Crystal, Space group, Theory, me* [m_0]
rhombohedral GaAlSb2, "R3m, rhombohedral", PBE+D3(BJ), 0.03
rhombohedral AuCu5Cl6, "R3, rhombohedral", GFN1-xTB (tight binding), 0.47